{"compound": "gaseous Nb(vinyl)Cl4", "method": "PBE0-D3(BJ)", "Nb-C bond length (central atom to ligand) [Å]": 2.121, "shortest Nb-Cl bond length (center to ligand) [Å]": 2.269, "longest Nb-Cl bond length, centre to ligand [Å]": 2.313, "IAO atomic charge at the Nb center [e]": 1.30, "Bader partial charge on the Nb centre [e]": 2.35}
{"compound": "the gas-phase ligand exchange NbCl5 + Al(C2H5)3 → Nb(C2H5)Cl4 + Al(C2H5)2Cl", "method": "ωB97X-D3(BJ)", "length of the new niobium–carbon bond in the first reaction product [Å]": 2.14, "Mayer bond index for the Nb-C bond formed in the first product": 1.08, "Hirshfeld stockholder charge on the first product's niobium atom [e]": 0.74, "interatomic distance R(Al-Cl) of the newly created bond in the second product [Å]": 2.11, "Mayer bond order of the second product's new aluminum–chlorine bond": 1.14, "partial atomic charge of aluminum in the second product (Hirshfeld method) [e]": 0.56}
{"compound": "gaseous Nb(vinyl)F4⁻", "system": "doublet, anion of: tetrafluoro(vinyl)niobium", "method": "ωB97X-D3(BJ)", "Nb–C interatomic distance (central atom to ligand) [Å]": 2.149, "smallest niobium–fluorine internuclear separation (central atom to ligand) [Å]": 1.902, "max. central atom-ligand distance d(Nb-F) [Å]": 1.991, "narrowest C–Nb–F angle [°]": 91, "∠(C–Nb–F)_max [°]": 112, "minimum bond angle θ(F–Nb–F) [°]": 88}
{"compound": "ligand redistribution NbI₅(g) + Al(CH₃)₃(g) → Nb(CH₃)I₄(g) + Al(CH₃)₂I(g)", "method": "ωB97X-D3(BJ)", "length of the new niobium–carbon bond in the first reaction product [Å]": 2.15, "Mayer bond index for the Nb-C bond formed in the first product": 1.13, "Hirshfeld stockholder charge on the first product's niobium atom [e]": 0.54, "interatomic distance R(Al-I) of the newly created bond in the second product [Å]": 2.47, "Mayer bond order of the second product's new aluminum–iodine bond": 1.13, "partial atomic charge of aluminum in the second product (Hirshfeld method) [e]": 0.53}
{"compound": "gaseous Nb(CH3)3Cl2", "method": "PBE0-D3(BJ)", "Nb-C bond length (central atom to ligand) [Å]": 2.135, "Nb-Cl bond length (central atom to ligand) [Å]": 2.323, "IAO atomic charge at the Nb center [e]": 1.41, "Bader atomic charge at the Nb centre [e]": 2.23}
{"compound": "gaseous NbMeCl4", "method": "PBE0-D3(BJ)", "Nb-C bond length (central atom to ligand) [Å]": 2.145, "shortest Nb-Cl bond length (center to ligand) [Å]": 2.264, "longest Nb-Cl bond length, centre to ligand [Å]": 2.312, "IAO atomic charge at the Nb center [e]": 1.32, "Bader partial charge on the Nb centre [e]": 2.35}